We ran SCAN+rVV10 on SnZnO2 (space group P63mc) and found that its volume is 15.0 Å³ per atom.